Calculated properties

Calculations on SiCO4 in Cmmm (at 2 GPa) with HSE06@PBE yield a calculated VBM–CBM gap of 4.34 eV. With RPBE, we obtain for CSn5 in P3m1, trigonal a calculated VBM–CBM gap of 0.00 eV.